Calculated properties

DFT-PBEsol gives Mn substituting for Ti at the (131) twin boundary in C54 TiSi2 (1.37 solute atoms per nm², with a the shortest axis and c the longest) (remark: the functionals differ on the solute's moment) a magnetic moment of the Mn solute of 0.00 μB.